Pt3V(SO4)4 (P-1); r2SCAN (remark: the magnetic order is undecided); net moment: 0.1 μB/atom
In16MgGe7Te32 (#82); HSEsol; energy of formation: -0.3 eV/atom
kesterite ZnAg2SiSe4; HSE06; theoretical least direct gap: 1.97 eV; theoretical band gap with spin-orbit coupling: 1.92 eV; density: 5.32 g/cm³; energy above competing phases: -4 meV/atom
Ti2WRh9 intermetallic (#160), dilute Nb solute; r2SCAN; heat of solution of Nb: -2.27 eV; heat of solution of Nb at saturation: -0.05 eV; change of volume by one atom of Nb: 2.0 Å³
calcium rhodium arsenide (CaRhAs2) (#63); r2SCAN; density: 6.07 g/cm³; energy above competing phases: 92 meV/atom; cohesive energy: 4.16 eV/atom; states at Fermi level: 0.35 per eV per atom
yttrium oxytungstate (#13), (102) surface plane; r2SCAN; surface energy: 1.2 J/m2
S4N2 (P42nm); r²SCAN+rVV10; density: 2.23 g/cm³; energy above competing phases: 439 meV/atom; cohesive energy: 3.23 eV/atom; vs measured: S4N2 (phase not stated): density = 2.21 g/cm³
Hf2Pt3Zn intermetallic (#99), (110) surface plane; r2SCAN; surface energy: 1.5 J/m2